First-principles data

At the RPBE//rev-vdW-DF2 level, the reaction Al(CH3CH(CH2)CH3)3Cl* + NiCl* → Al(CH3CH(CH2)CH3)2Cl* + Ni(CH3CH(CH2)CH3)Cl* on Al-terminated NiAl(100) shows a barrier height from the separately adsorbed reactants of 0.77 eV.